Simulation summary

[DFT (r2SCAN)] Li24RuNb7O32 (R3m): formation energy = -2.52 eV per atom
[r2SCAN+U] Li4Cr2Ti3V3O16 (1-10) (P1), on: cation: adsorption energy of NH3 on a metal or metalloid ion = -1.13 eV